Calculations on tetragonal As1 Ti3 [P4_2/n, tetragonal] with r²SCAN yield an elastic stiffness constant C16 of -2.8 GPa. Calculations on rhombohedral Sb8 Se3 [R-3m, rhombohedral] with r²SCAN+rVV10 yield a colour parameter L* of 84, an a* (CIELAB colour) of -2, a yellowness (b*) of 0.00 and a C* of 2. Calculations on tetragonal Cu4 Y1 [I4/mmm, tetragonal] with r²SCAN yield an Y 4d projected DOS at the Fermi level (states/eV per Y atom) of 0.79 and a Cu 3d projected DOS at the Fermi level (states/eV per Cu atom) of 0.089. With r²SCAN+rVV10, we obtain for Ba3Ga2As4 [C2/c] an elastic stiffness constant C44 of 17.2 GPa, an elastic stiffness constant C55 of 14.2 GPa, an elastic stiffness constant C66 of 24.9 GPa, an elastic stiffness constant C15 of -11.4 GPa, an elastic stiffness constant C25 of -3.1 GPa and an elastic stiffness constant C35 of 12.0 GPa. Calculations on monoclinic Cl6 Li1 U1 [C2, monoclinic] with r²SCAN+rVV10 yield a mean Li Bader volume of 3.7 Å3, a mean U Bader volume of 17.2 Å3 and a mean Cl Bader volume of 31.2 Å3. With r²SCAN+rVV10, we obtain for monoclinic C14H14Cl2Zr [C2/c, monoclinic] an effective electron mass at 10° to the ab-plane normal of 13 m_0, an electron effective mass along the b axis of 15 m_0 and an electron mass 10° off the a-axis of 28 m_0. With r²SCAN+rVV10, we obtain for tetragonal Br6 Cs2 Ru1 [I4/mmm, tetragonal] a m_e* (∥ ab) of 19 m_0 and an electron effective mass m_e* along the c direction of 15 m_0. With r²SCAN, we obtain for CaAu10Al2 [Fmmm] an imaginary dielectric function ε_2 (interband only) at 0.5 eV of 103, an imaginary dielectric function ε_2 (interband only) at 0.75 eV of 77, an imaginary dielectric function ε_2 (interband only) at 1 eV of 56, an imaginary dielectric function ε_2 (interband only) at 1.25 eV of 35, an imaginary dielectric function ε_2 (interband only) at 1.5 eV of 24 and an imaginary dielectric function ε_2 (interband only) at 2 eV of 15. Calculations on tetragonal Ba2 Ga1 Ge3 Mg4 [P-4m2, tetragonal] with r²SCAN yield a theoretical density of 4.38 g/cm^3. With r²SCAN, we obtain for rhombohedral Al1 Ni16 Y2 [R3m, rhombohedral] an yttrium 4d occupation number per atom of 2.2, an Y 4d-band center vs. E_F (occupied states) of -2.86 eV, a nickel 3d occupation number per atom of 8.8, a Ni 3d-band center vs. E_F (occupied states) of -2.08 eV, an aluminum 3p occupation number per atom of 2.5 and an Al 3p-band center vs. E_F (occupied states) of -4.48 eV. Calculations on TaVMo2B4 [Amm2] with r²SCAN yield a D(E_F) of 0.44 per eV per atom. Calculations on Y6MgIn5 [Cmmm] with r²SCAN yield an average Bader charge of Y of 1.36 e, an average Bader charge of Mg of 0.39 e and an average Bader charge of In of -1.71 e.